tetragonal NiZnZr2 [No. 123] by SevenNet-0 (machine-learned potential) -> ΔH_f -0.33 eV atom⁻¹
wurtzite CdO, Cmc21 symmetry before relaxation by WC -> ΔH_f -1.00 eV atom⁻¹ [observed: CdO (monteponite, Fm-3m): formation enthalpy = -258.2 kJ/mol]
orthorhombic AuEuMg2 [No. 63] by PET-OMat-S (machine-learned potential) -> ΔH_f -0.52 eV atom⁻¹
YNi2GeAs [I4mm] by PET-OMat-S (machine-learned potential) -> ΔH_f -0.74 eV atom⁻¹
monoclinic ordered Sn0.25Si0.75 [No. 8] by optB88-vdW (remark: doubtful: it includes the strain energy of another functional's geometry) -> ΔH_f 0.11 eV atom⁻¹
orthorhombic ordered BaS0.2Se0.8 [No. 71] by DFT-HSE06 (remark: doubtful: it includes the strain energy of another functional's geometry) -> ΔH_f -2.30 eV atom⁻¹
CdHgS2 [Pmc21] by DFT-HSE06 -> ΔH_f -0.52 eV atom⁻¹
rhombohedral Pd3Y2Zn [No. 166] by DFT-r2SCAN -> ΔH_f -0.79 eV atom⁻¹